1. iron(II) niobate(010) surface (C2/m), t_film = 5.6 Å: HSEsol maximum local spin moment 3.578 μB